Computed values

Formula & Symmetry & Functional & Calculated density [g/cc] & E_compound − E_competing phases [meV/atom] & Cohesive energy [eV per atom] \\
\hline
Sr₂MgOsO₆ & I4/m & DFT (r2SCAN) & 6.60 & -50 & 5.52 \\